rev-vdW-DF2 predicts that the bond-breaking step CH3OH* → CH3O* + H* on fluorine-precovered rhodium (111), 11.9 F nm⁻² (surface cell area 1.01 nm²) has a d(O–H) at the transition state for the bond being cleaved of 1.69 Å, a magnitude of the imaginary frequency at the transition state in the rigid-slab approximation of 550 cm^-1, a total net Bader charge of the adsorbed species in the TS geometry of 0.03 e and a zero-point vibrational energy correction to the forward reaction barrier of -0.22 eV.
rev-vdW-DF2 gives the dissociation of adsorbed CH3OH to adsorbed CH3O and H on Mo(110) with 2.3 preadsorbed acetylacetonate ligands per nm² (1.75 nm² cell, acac: acetylacetonate) (remark: the layer has a lower arrangement that the search missed; the barrier may be too high, as the path starts above the reactants' lowest state) a d(O–H) at the transition state for the bond being cleaved of 1.18 Å, a magnitude of the imaginary frequency at the transition state in the rigid-slab approximation of 1011 cm^-1, a total net Bader charge of the adsorbed species in the TS geometry of -0.32 e and a zero-point vibrational energy correction to the forward reaction barrier of -0.19 eV.
rev-vdW-DF2 predicts that the reaction CHOH* → HCO* + H* on Al-terminated D023-ZrAl3(110) has a d(O–H) at the transition state for the bond being cleaved of 1.23 Å, a magnitude of the imaginary frequency at the transition state in the rigid-slab approximation of 1123 cm^-1, a total net Bader charge of the adsorbed species in the TS geometry of -1.72 e and a zero-point vibrational energy correction to the forward reaction barrier of -0.16 eV.
rev-vdW-DF2 gives the surface reaction OOH_ads → O2_ads + H_ads on single-crystal Pt(111) a d(O–H) at the transition state for the bond being cleaved of 1.45 Å, a magnitude of the imaginary frequency at the transition state in the rigid-slab approximation of 812 cm^-1, a total net Bader charge of the adsorbed species in the TS geometry of -0.38 e and a zero-point vibrational energy correction to the forward reaction barrier of -0.16 eV.